## Ba2LaNbO6 (010) surface (#12), 6.1 Å thick
SevenNet-0 (machine-learned potential) results
surface formation energy: 0.76 J m⁻²

## TiSi (010) surface (#65), 8.4 Å thick
PBE results
surface formation energy: 1.17 J m⁻²

## PtAgCuIn (Pmmm), Zn substituting for Pt, 25% Zn
TPSS results
remark: doubtful: the k-mesh, or the interpolation on it, may be too coarse
D(E) averaged from about 0.4 eV below to about 0.4 eV above E_F: 0.327 states/eV per atom

## CsRbY2Cd2N4 (#16)
optB88-vdW results
m_h* (harmonic average over directions): 1.165 m0

## NbWCN (#156), Sn_W, substituted fraction x = 1/9
r2SCAN results
remark: doubtful: it includes the strain energy of another functional's geometry
energy of substitution: 5.10 eV

## HfZrO4 (#11)
PBE results
remark: doubtful: it includes the strain energy of another functional's geometry
ΔH_f: -3.48 eV atom⁻¹

## PdNiGeSi (100) surface (#31), 3.4 Å thick
BLYP results
electron work function: 4.24 eV

## PdPt3Ge2Si2 (#6)
PET-OMat-S (machine-learned potential) results
volume: 16.0 A^3/atom

## RbKBaSr5 (#38)
PBEsol results
ΔH_f: 0.12 eV atom⁻¹

## InCu7O4 (#12), Cu_i^0, 24-atom supercell, elemental reference states
r2SCAN results
remark: doubtful: it includes the strain energy of another functional's geometry
energy of formation: 1.22 eV

## Lu2O3, thin film exposing the (0001) face, ~12 Å thick, outermost O replaced by S
HSE06 results
calculated direct gap E_g,dir: 3.489 eV

## PtPd5Si3 (#8)
PBEsol results
a-axis lattice constant: 6.518 Å
lattice parameter b: 11.08 Å
cell parameter along the c axis: 3.474 Å